Simulation summary

| Crystal | Space group | Case | Theory | Calculated gap between filled and empty levels [eV] |
|---|---|---|---|---|
| Pb₄Sn₃Se₇ | C2/m | point defect Sb_Pb (site 2 of 2), 1 in 12 | HSE06 hybrid DFT | 0.000 |
| SrBi₂O₆ | P6₃/mcm | point defect Liᵢ⁰, 36-atom cell | r2SCAN+D3(BJ)-ATM | 0.000 |
| SrCaPI | R3m | point defect Y_Ca, 1 in 7 | DD-RSH-CAM | 0.000 |
| high-pressure clinoenstatite (MgSiO₃) | - | point defect Pb_Si, 25% Pb | DFT (PBEsol) | 1.806 |